Compound & Space group & Method & G [GPa] & Elastic modulus [GPa] \\
\hline
Pb2WO5 & P21/c & r²SCAN+rVV10 & 19 & 48 \\